Calculated properties

At the r²SCAN+rVV10 with HSE06 band edges level, cubic barium oxide (100) on a monoclinic arsenic telluride (100) substrate shows a valence band offset ΔEv (positive if lower in As2Te3) of -1.07 eV and a conduction band offset ΔEc (positive if lower in As2Te3) of 1.50 eV.
At the r²SCAN+rVV10 with HSE06 band edges level, orthorhombic magnesium germanium nitride (010) on a cubic sodium telluride (110) substrate shows a valence band offset ΔEv (positive if lower in Na2Te) of -1.30 eV and a conduction band offset ΔEc (positive if lower in Na2Te) of 0.146 eV.
At the r²SCAN+rVV10 level, P63/mmc Ta4AlC3(0001) on Ima2 Ca2Ga2O5(110) (remark: this method failed a lab check: work of separation) shows a work of separation W_sep of 1.80 J m-2.
According to r²SCAN+rVV10, tetragonal CoPt(100) on top of tetragonal zirconia(100) has a shortest film–substrate distance of 1.93 Å and an interfacial dipole of 1.09 eV.
According to r²SCAN+rVV10, Na2O3Se in #14 has an incompressibility of 41 GPa.
At the r²SCAN+rVV10 level, cubic YMg(100) on top of rhombohedral boron suboxide (10-11), fit 2 shows a shortest film–substrate distance of 2.23 Å and an interfacial dipole of -1.86 eV.
According to r²SCAN+rVV10 with HSE06 band edges, cubic cadmium selenide (110) on a tetragonal CsAuCl3(100) substrate, fit 2 has a valence band offset ΔEv (positive if lower in CsAuCl3) of 0.404 eV and a conduction band offset ΔEc (positive if lower in CsAuCl3) of 0.955 eV.
According to r²SCAN+rVV10, chromium(110) on a baddeleyite-type zirconia(−111) substrate (remark: this method failed a lab check: a work of adhesion's change between two substrates) has a work of separation W_sep of 2.08 J m-2, a work of adhesion (capped at twice the metal surface energy) of 2.08 J m-2 and a Young–Dupré contact angle of 110 degrees.
According to r²SCAN with hybrid band edges, a CaxSr1−xO (x = 0.6)/gallium nitride gate stack (remark: a learned potential made the glass) has a valence band offset (barrier for holes) of 0.538 eV.
At the r²SCAN+rVV10 with HSE06 band edges level, cubic magnesium selenide (100) on a trigonal germanium nitride (10-10) substrate shows a valence band offset ΔEv (positive if lower in Ge3N4) of 0.207 eV and a conduction band offset ΔEc (positive if lower in Ge3N4) of -1.08 eV.
At the r²SCAN+rVV10 level, P-3m1 HfSe2(0001) on R-3m MgAl2Se4(0001) shows a work of separation W_sep of 0.265 J m-2, a shortest film–substrate distance of 3.88 Å and an interfacial dipole of 0.0423 eV.
According to r²SCAN+rVV10 with HSE06 band edges, R-3m PdCoO2(01-12) on Pnma LaYO3(001) (remark: this method failed a lab check: a barrier's change between two metals on one substrate) has an Ec − EF at the interface of 4.07 eV and an EF − Ev at the interface of 2.28 eV.
According to r²SCAN+rVV10, P4/nmm SnO(001) on Cmcm InPO4(011) has a work of separation W_sep of 0.216 J m-2, a shortest film–substrate distance of 2.22 Å and an interfacial dipole of -1.06 eV.
At the r²SCAN+rVV10 level, hexagonal rhodium monotelluride (10-10) on top of hexagonal ThIr5(10-10) shows a work of separation W_sep of 2.28 J m-2, a shortest film–substrate distance of 2.58 Å and a work function of RhTe minus that of ThIr5 of 1.24 eV.
At the r²SCAN+rVV10 with HSE06 band edges level, orthorhombic dicalcium silicate (100) on a cubic germanium(110) substrate shows a valence band offset ΔEv (positive if lower in Ge) of -3.25 eV and a conduction band offset ΔEc (positive if lower in Ge) of 2.01 eV.
At the r²SCAN+rVV10 level, hexagonal palladium monotelluride (10-11) on top of tungsten(110) [Im-3m] shows a work of separation W_sep of 3.03 J m-2, a shortest film–substrate distance of 2.63 Å and a work function of PdTe minus that of W of -0.0510 eV.
At the r²SCAN+rVV10 level, BN on ZrNI shows an interlayer binding energy of 15.8 meV Å⁻², an interface spacing of 3.62 Å and an interfacial dipole of -0.108 eV.
At the r²SCAN+rVV10 level, cubic zirconium carbide (100) on top of tungsten(100) [Im-3m] shows a work of separation W_sep of 3.67 J m-2, a shortest film–substrate distance of 2.17 Å and a work function of ZrC minus that of W of -0.272 eV.
According to r²SCAN+rVV10, orthorhombic disilicon dinitride oxide (110) on top of monoclinic bismuth oxide (010) has a work of separation W_sep of 1.57 J m-2, a shortest film–substrate distance of 1.62 Å and an interfacial dipole of 1.26 eV.
At the r²SCAN+rVV10 with HSE06 band edges level, orthorhombic Ba2ZnSb2(010) on an orthorhombic red lead (100) substrate shows a valence band offset ΔEv (positive if lower in Pb3O4) of 1.40 eV and a conduction band offset ΔEc (positive if lower in Pb3O4) of 0.272 eV.
According to r²SCAN+rVV10 with HSE06 band edges, orthorhombic LiC(101) on a hexagonal molybdenum ditelluride (0001) substrate has a valence band offset ΔEv (positive if lower in MoTe2) of -1.21 eV and a conduction band offset ΔEc (positive if lower in MoTe2) of 2.22 eV.
According to r²SCAN+rVV10, platinum(111) on a tetragonal zirconia-type hafnium oxide (001) substrate has an equilibrium interface separation deq of 2.02 Å.
According to r²SCAN+rVV10 with HSE06 band edges, orthorhombic bismuth vanadate (010) on a cubic praseodymium nitride (100) substrate (remark: 4f levels left out) has a valence band offset ΔEv (positive if lower in PrN) of -3.11 eV and a conduction band offset ΔEc (positive if lower in PrN) of 0.0244 eV.
According to r²SCAN with hybrid band edges, amorphous La1O0.91N0.39 on 4H-SiC (remark: a learned potential made the glass; this method failed a lab check: barrier for electrons) has a conduction band offset (barrier for electrons) of -0.425 eV.
According to r²SCAN+rVV10, cubic Sc3InN(100) on top of orthorhombic Ba2ZnAs2(110), fit 2 has a shortest film–substrate distance of 2.70 Å and an interfacial dipole of 1.96 eV.
According to r²SCAN+rVV10 with HSE06 band edges, rhombohedral strontium orthovanadate (0001) on a tetragonal nickel fluoride (101) substrate, fit 2 has a valence band offset ΔEv (positive if lower in NiF2) of 1.31 eV and a conduction band offset ΔEc (positive if lower in NiF2) of 0.550 eV.
At the r²SCAN+rVV10 level, cubic TmMg(100) on top of cubic gold(100), fit 4 shows a work of separation W_sep of 4.40 J m-2, a shortest film–substrate distance of 2.78 Å and a work function of TmMg minus that of Au of -1.95 eV.
At the r²SCAN+rVV10 level, cubic ruthenium monosilicide (110) on top of cubic gallium phosphide (110) shows a work of separation W_sep of 1.89 J m-2, a shortest film–substrate distance of 2.29 Å and an interfacial dipole of 0.749 eV.
According to r²SCAN+rVV10, Ca4As2S in I-42d has a mass density of 3.35 g/cc, a ΔE vs. competing phases of 11 meV/atom and an E_coh of 4.27 eV/atom.
At the r²SCAN+rVV10 level, VTe5 in Cmcm shows a mean atomic volume of 32 Å³ per atom.
According to r²SCAN+rVV10, NiAl(110) on HfO2(−111) (baddeleyite structure) (remark: this method failed a lab check: a work of adhesion's change between two substrates) has a work of separation W_sep of 1.02 J m-2, a work of adhesion (capped at twice the metal surface energy) of 1.02 J m-2 and a Young–Dupré contact angle of 119 degrees.
At the r²SCAN level, hafnium oxide with an AlRe overlayer (remark: a learned potential made the glass; this method failed a lab check: effective work function on HfO₂) shows a metal gate effective work function of 3.41 eV.